We ran PBEsol+DMFT on Fe3MoAl2 (space group P3m1) and found that its calculated band gap is 0.00 eV. We ran DFT-PBEsol on C15 TaV2 (space group Fd-3m) (remark: without LO-TO splitting) and found that its top optical phonon is 377 cm-1. We ran DFT-r2SCAN on Zr2GaC (space group R-3m) and found that its density is 6.504 g/cm³, its mean distance to the nearest neighbour is 2.467 Å, its lattice constant a is 3.331 Å, its lattice constant c is 21.05 Å and its shortest distance from Ga to another atom is 2.951 Å. When Sn3Ge3S2Te4 (space group Cm) is calculated with optPBE-vdW, the energy of formation is -0.27 eV/atom.